First-principles data

| Crystal | Space group | Theory | Mean plasma frequency [eV] |
|---|---|---|---|
| KW₄O₈ | I4/m, No. 87 | r2SCAN, from the Fermi surface | 1.70 |
| Sr₃Si₃H₂ | Cmcm, No. 63 | PBEsol, from the Fermi surface | 2.75 |
| Sr₂PtGaGe₂ | P6̄m2, No. 187 | r2SCAN+rVV10, from the Fermi surface | 3.60 |
| ThPd | Pnma | r2SCAN, from the Fermi surface | 3.51 |
| Ba4Bi5Te3 | P4/mmm | r2SCAN, from the Fermi surface | 3.07 |
| RuGa₂ | I4/mmm, No. 139 | r2SCAN+rVV10, from the Fermi surface | 1.67 |
| ScIr₂B₂ | P3₁, No. 144 | r2SCAN, from the Fermi surface | 1.87 |
| Ir2NbGa | I4/mmm | r2SCAN, from the Fermi surface | 3.40 |